Calculated properties

| compound | space group | method | average p-shell U value of the most electronegative anion from the ACBN0 functional [eV] |
|---|---|---|---|
| monoclinic copper monoxide | - | PBEsol with ACBN0's U's | 3.1 |
| orthorhombic CsCuO | Cmcm | PBEsol with ACBN0's U's | 2.8 |
| orthorhombic YCuO3 | Pnma | PBEsol with ACBN0's U's | 4.7 |